1. ZnTe (P6422): r²SCAN theoretical Eg^dir 0.812 eV; vs lab value: ZnTe (cubic, F-43m): band gap = 2.28 eV (300 K, direct)
2. hexagonal Ni2In, 2 GPa: PBEsol DOS within ~0.2 eV of EF 0.671 states/eV per atom